HISS predicts that a neutral native scandium interstitial in Sc3RuGa3Ge2 [P31m, trigonal] (54 atoms per supercell) has a DOS within ~0.4 eV of E_F of 0.213 states/eV per atom.